{"formula": "vacant O site near the interface of orthorhombic-phase HfO₂(100) on amorphous SiO₂", "case": "d = 4.4 Å from interface 1 into a-SiO₂, local coordination 2 × Si", "xc": "HSE06 hybrid DFT", "remark": "one site in one model; a metastable level; this method missed its lab check", "position of the +1/0 level above the valence-band top of orthorhombic HfO₂ [eV]": 4.19, "(+1/0) transition level below the conduction band minimum of orthorhombic HfO₂ [eV]": 1.85, "(+1/0) charge transition level above the VBM of amorphous SiO₂ [eV]": 4.68, "energy from the +1/0 transition level up to the amorphous SiO₂ CBM [eV]": 2.80}
{"formula": "vacant O site near the interface of orthorhombic-phase HfO₂(100) on amorphous Al₂O₃", "case": "5.9 Å from interface 1 on the orthorhombic HfO₂ side, site coordinated by 3 Hf", "xc": "HSE06 hybrid DFT", "remark": "one site in one model; a metastable level; the defect moves or rebonds away from this site; this method missed its lab check", "position of the +2/+1 level above the valence-band top of orthorhombic HfO₂ [eV]": 5.25, "(+2/+1) transition level below the conduction band minimum of orthorhombic HfO₂ [eV]": 0.78, "(+2/+1) charge transition level above the VBM of amorphous Al₂O₃ [eV]": 4.98, "energy from the +2/+1 transition level up to the amorphous Al₂O₃ CBM [eV]": 0.46}